Simulation summary

crystal; symmetry; system; theory; result
FeCoPtNi5; Pmm2, no. 25; -; PBEsol; "density of states within about 0.2 eV of the Fermi level 1.109 states/eV per atom; spin polarisation near the Fermi level -62.01 %; largest spin moment on one atom 2.779 μB"
MgScAl6; P4/mmm, no. 123; +1% biaxial strain in the (001) plane; WC; density of states within about 0.2 eV of the Fermi level 0.431 states/eV per atom